{"compound": "monoclinic As4 Ni1 Pd3 Ti2 Zr1", "space_group": "Pm, monoclinic", "method": "DFT (r2SCAN)", "mean Bader charge (Zr) [e]": 1.62, "mean Bader charge (Ti) [e]": 1.47, "mean Bader charge (Ni) [e]": -0.14, "mean Bader charge (Pd) [e]": -0.42, "mean Bader charge (As) [e]": -0.79}
{"compound": "monoclinic Br4 O4 Pb4 Si1", "space_group": "P21/c, monoclinic", "method": "DFT (r2SCAN)", "mean Bader charge (Pb) [e]": 1.35, "mean Bader charge (Si) [e]": 3.29, "mean Bader charge (O) [e]": -1.52, "mean Bader charge (Br) [e]": -0.66}
{"compound": "orthorhombic Mg1 Na2 Te2", "space_group": "Ibam, orthorhombic", "method": "r2SCAN+rVV10", "mean Bader charge (Na) [e]": 0.85, "mean Bader charge (Mg) [e]": 1.59, "mean Bader charge (Te) [e]": -1.65}
{"compound": "triclinic As1 Ga1 S3 Se1", "space_group": "P1, triclinic", "method": "r2SCAN+rVV10", "mean Bader charge (Ga) [e]": 1.23, "mean Bader charge (As) [e]": 1.04, "mean Bader charge (Se) [e]": -0.39, "mean Bader charge (S) [e]": -0.63}
{"compound": "orthorhombic Nb4 Ta1 Ti3", "space_group": "Immm, orthorhombic", "method": "DFT (r2SCAN)", "mean Bader charge (Ti) [e]": 0.81, "mean Bader charge (Ta) [e]": -0.98, "mean Bader charge (Nb) [e]": -0.36}
{"compound": "orthorhombic Au2 Ca3 La1", "space_group": "Pmc21, orthorhombic", "method": "DFT (r2SCAN)", "mean Bader charge (Ca) [e]": 1.26, "mean Bader charge (La) [e]": 1.02, "mean Bader charge (Au) [e]": -2.40}
{"compound": "cubic Ag7 Cr1", "space_group": "Fm-3m, cubic", "method": "DFT (r2SCAN)", "mean Bader charge (Cr) [e]": 0.72, "mean Bader charge (Ag) [e]": -0.10}
{"compound": "CaMgMnO4F", "space_group": "C2/c", "method": "r2SCAN+U", "mean Bader charge (Ca) [e]": 1.66, "mean Bader charge (Mg) [e]": 1.78, "mean Bader charge (Mn) [e]": 1.99, "mean Bader charge (O) [e]": -1.14, "mean Bader charge (F) [e]": -0.88}
{"compound": "tetragonal Ga1 Hf2 Pt9", "space_group": "P4/mmm, tetragonal", "method": "DFT (r2SCAN)", "mean Bader charge (Hf) [e]": 2.00, "mean Bader charge (Pt) [e]": -0.55, "mean Bader charge (Ga) [e]": 0.95}
{"compound": "orthorhombic Mo1 O12 Te3 Y2", "space_group": "Pnma, orthorhombic", "method": "r2SCAN+rVV10", "mean Bader charge (Y) [e]": 2.32, "mean Bader charge (Mo) [e]": 2.73, "mean Bader charge (Te) [e]": 2.42, "mean Bader charge (O) [e]": -1.22}
{"compound": "C12H24B2F8GdNa5O21", "space_group": "R32", "method": "r2SCAN+rVV10", "mean Bader charge (Na) [e]": 0.90, "mean Bader charge (Gd) [e]": 2.29, "mean Bader charge (H) [e]": 0.35, "mean Bader charge (B) [e]": 2.52, "mean Bader charge (C) [e]": 1.10, "mean Bader charge (O) [e]": -1.26}
{"compound": "C16H10F4O2S2", "space_group": "C2/c", "method": "r2SCAN+rVV10", "mean Bader charge (C) [e]": 0.23, "mean Bader charge (H) [e]": 0.09, "mean Bader charge (O) [e]": -1.18, "mean Bader charge (S) [e]": 0.30, "mean Bader charge (F) [e]": -0.68}
{"compound": "CuGe2Se4", "space_group": "P-42m", "method": "r2SCAN+rVV10", "mean Bader charge (Cu) [e]": 0.41, "mean Bader charge (Ge) [e]": 0.85, "mean Bader charge (Se) [e]": -0.53}
{"compound": "tetragonal Ir1 La5 Ru2", "space_group": "I4/mcm, tetragonal", "method": "DFT (r2SCAN)", "mean Bader charge (La) [e]": 1.05, "mean Bader charge (Ru) [e]": -1.54, "mean Bader charge (Ir) [e]": -2.16}
{"compound": "monoclinic Rh1 Sn2 Sr2", "space_group": "C2/m, monoclinic", "method": "DFT (r2SCAN)", "mean Bader charge (Sr) [e]": 1.34, "mean Bader charge (Rh) [e]": -1.19, "mean Bader charge (Sn) [e]": -0.75}
{"compound": "monoclinic Ag1 S3 Sr1 Y1", "space_group": "C2/m, monoclinic", "method": "DFT (r2SCAN)", "mean Bader charge (Ag) [e]": 0.36, "mean Bader charge (Sr) [e]": 1.55, "mean Bader charge (Y) [e]": 2.04, "mean Bader charge (S) [e]": -1.32}
{"compound": "orthorhombic Ge1 La3 Sb1", "space_group": "Cmcm, orthorhombic", "method": "r2SCAN+rVV10", "mean Bader charge (La) [e]": 1.21, "mean Bader charge (Ge) [e]": -1.91, "mean Bader charge (Sb) [e]": -1.73}
{"compound": "triclinic C13H15N3O5", "space_group": "P-1, triclinic", "method": "r2SCAN+rVV10", "mean Bader charge (C) [e]": 0.40, "mean Bader charge (H) [e]": 0.34, "mean Bader charge (O) [e]": -1.25, "mean Bader charge (N) [e]": -1.33}
{"compound": "rhombohedral Ag1 Al1", "space_group": "R-3m, rhombohedral", "method": "DFT (r2SCAN)", "mean Bader charge (Ag) [e]": -0.43, "mean Bader charge (Al) [e]": 0.43}
{"compound": "hexagonal La5 Pb3 Se1", "space_group": "P63/mcm, hexagonal", "method": "DFT (r2SCAN)", "mean Bader charge (La) [e]": 1.37, "mean Bader charge (Pb) [e]": -1.83, "mean Bader charge (Se) [e]": -1.36}
{"compound": "orthorhombic Bi1 Mn2 Se4", "space_group": "Cmcm, orthorhombic", "method": "DFT (r2SCAN)", "mean Bader charge (Bi) [e]": 1.17, "mean Bader charge (Mn) [e]": 1.20, "mean Bader charge (Se) [e]": -0.89}
{"compound": "monoclinic Ba1 Cu1 P2 Zn1", "space_group": "C2/m, monoclinic", "method": "DFT (r2SCAN)", "mean Bader charge (Ba) [e]": 1.33, "mean Bader charge (Cu) [e]": 0.28, "mean Bader charge (Zn) [e]": 0.54, "mean Bader charge (P) [e]": -1.07}
{"compound": "tetragonal Cu3 Pd12 Pt1", "space_group": "P4/mmm, tetragonal", "method": "DFT (r2SCAN)", "mean Bader charge (Pd) [e]": -0.06, "mean Bader charge (Pt) [e]": -0.21, "mean Bader charge (Cu) [e]": 0.31}
{"compound": "Sr4PdAu2", "space_group": "Cm", "method": "DFT (r2SCAN)", "mean Bader charge (Sr) [e]": 1.23, "mean Bader charge (Pd) [e]": -1.71, "mean Bader charge (Au) [e]": -1.60}
{"compound": "Li2AgCl3", "space_group": "Fdd2", "method": "DFT (r2SCAN)", "mean Bader charge (Li) [e]": 0.90, "mean Bader charge (Ag) [e]": 0.58, "mean Bader charge (Cl) [e]": -0.79}
{"compound": "hexagonal Al3 Co1 Mg3 Si2", "space_group": "P-62m, hexagonal", "method": "DFT (r2SCAN)", "mean Bader charge (Mg) [e]": 1.60, "mean Bader charge (Co) [e]": -3.76, "mean Bader charge (Al) [e]": 1.35, "mean Bader charge (Si) [e]": -2.54}
{"compound": "hexagonal Au6 In1 Pd1", "space_group": "P-6m2, hexagonal", "method": "DFT (r2SCAN)", "mean Bader charge (Pd) [e]": 0.06, "mean Bader charge (Au) [e]": -0.17, "mean Bader charge (In) [e]": 0.97}
{"compound": "monoclinic Au1 Co1 Sc4", "space_group": "C2/c, monoclinic", "method": "DFT (r2SCAN)", "mean Bader charge (Sc) [e]": 1.31, "mean Bader charge (Co) [e]": -2.39, "mean Bader charge (Au) [e]": -2.87}
{"compound": "rhombohedral Bi1 Cl8 K1 Zn2", "space_group": "R-3, rhombohedral", "method": "r2SCAN+rVV10", "mean Bader charge (K) [e]": 0.91, "mean Bader charge (Bi) [e]": 1.79, "mean Bader charge (Zn) [e]": 1.17, "mean Bader charge (Cl) [e]": -0.63}
{"compound": "SrNiCuGa", "space_group": "R3m", "method": "DFT (r2SCAN)", "mean Bader charge (Sr) [e]": 1.34, "mean Bader charge (Ni) [e]": -0.65, "mean Bader charge (Cu) [e]": -0.49, "mean Bader charge (Ga) [e]": -0.21}
{"compound": "orthorhombic Au1 Cs1 Te1", "space_group": "Pmma, orthorhombic", "method": "r2SCAN+rVV10", "mean Bader charge (Cs) [e]": 0.78, "mean Bader charge (Au) [e]": -0.34, "mean Bader charge (Te) [e]": -0.44}
{"compound": "La2AlGe", "space_group": "Amm2", "method": "DFT (r2SCAN)", "mean Bader charge (La) [e]": 1.21, "mean Bader charge (Al) [e]": -0.37, "mean Bader charge (Ge) [e]": -2.06}